Computed values

Compound; Symmetry; Method; Remark; Frequency of the highest polar LO mode [cm^-1]
Mg3NF3; Pm-3m; r²SCAN; -; 706
La2O2Se; P-3m1; r²SCAN; -; 524
Na2ZnB6O11; C2/c; r²SCAN; -; 1545
MgNiF6; R-3; r2SCAN+U; -; 715
Zn3Se2S; Cc; r²SCAN; -; 323
RbCaSb; P4/nmm; r2SCAN and r2SCAN+rVV10; -; 199
KFeF4; Cmcm; r2SCAN+U and HSE06; -; 635
Ca2MnO4; Cmce; r2SCAN+U and HSE06; -; 826
Ba2SrMoO6; I4/m; r²SCAN; has imaginary modes; 702
W2MoSe6; P3m1; r2SCAN and r2SCAN+rVV10; -; 355
TaVO4; P2/c; r2SCAN+U and HSE06; -; 851
CuMg2AlSe4; I-42m; r²SCAN; -; 379
K3NaSi4; P21/c; r²SCAN; -; 497
Ba3NiON2; P4/mmm; r2SCAN and PBEsol+U; -; 787
CdI2-type TiCl2; -; r2SCAN+U+rVV10 and HSE06; -; 322
TlFeO3; Pnma; r2SCAN+U and HSE06; -; 618